First-principles data

Calculations on a Mo atom (in F5Mo; bonded to 5 F, and to O of the surface) of reacted MoF6 (split into F5Mo (on O) and F (on Hf)) on aminated (001) surface of monoclinic HfO$_2$ with 3.8 bridging NH$_2$ and 3.8 bridging OH groups per nm² (surface coverage 0.95 nm⁻²) with r2SCAN+rVV10 (remark: the surface is metastable, as it has a lower form; other products may be lower) yield a d$_{min}$(Mo–F) of 1.84 Å, a longest Mo–F bond of 1.93 Å, a molybdenum–oxygen bond distance to the surface of 1.74 Å and a height h above the top non-H atom of the adsorbate-free slab of 2.4 Å.